SrTiO3-based perovskite alloy with 1 Bi on the Sr sublattice and 1 Sc on the Ti sublattice per 8 formula units, one quasi-random cell, stress-free, space group R3 | r²SCAN+rVV10 (remark: not checked against measurements) | mean scandium–ligand distance: 2.060 angstrom | minimum bond length around Sc: 2.016 angstrom | CN_eff(Sc): 5.9 | greatest distance of any Sc atom from its ideal site: 0.13 angstrom | greatest distance of any O atom from its ideal site: 0.35 angstrom